First-principles data

According to TASK, rhombohedral Br5 Cu1 Li4 in No. 160 has an average electron effective mass of 0.45 mₑ.
According to DD-PBE0, CsNaTe in P-6m2 has a calculated band gap of 2.99 eV.
At the DFT-HSE06 level, MgIn2GeN4 in I-42m (-0.5% biaxial strain in the (100) plane) shows a calculated band gap of 1.99 eV.
At the DFT-PBEsol level, monoclinic Cd2 Mg1 O3 S1 Zn1 in No. 6 (remark: without LO-TO splitting) shows a highest phonon wavenumber at q = 0 (without LO–TO splitting) of 519 cm-1.
At the rVV10 level, monoclinic Cl1 F1 in No. 14 (4.5 GPa) shows a softest optical mode frequency at q = 0 (negative if unstable) of 81.20 cm-1.
At the DFT-r2SCAN level, TaMo5 in P2/m shows a volume of 16.0 A^3/atom.
At the vdW-DF-C09 level, tetragonal Au1 Hg3 Pt2 in No. 123 (3 GPa) shows a density of states within about 0.2 eV of the Fermi energy of 0.304 states/eV per atom.
According to DFT-HSE06, orthorhombic Ca1 Cu1 La1 Ni1 in No. 38 (-4.5% uniaxial deformation along [001]) has a volume of 23.4 A^3/atom.